When the recoil ejection of Cl from the surface of (100) surface of molybdenum, initially bare, with 10.1 chlorine atoms added per square nanometer (single recoil event of 3.985 eV, outermost Cl knocked outward at 0° to the surface normal, 2 Cl-Mo bonds to the substrate, 0.79 nm² supercell at 0 K) is calculated with r²SCAN molecular dynamics, the highest force resisting the escape of Cl from the surface is 2.01 eV/Å, the upward shift of the chlorine atom where the force is largest is 0.58 Å, the θ_exit (from the surface normal, as the Cl comes clear) is 0 °, the parallel kinetic energy E∥ of Cl on clearing the surface is 0.00 eV, the slab kinetic energy as the Cl atom clears the surface is 0.36 eV and the Δr_max of the slab atoms as the ejected Cl comes clear is 0.30 Å.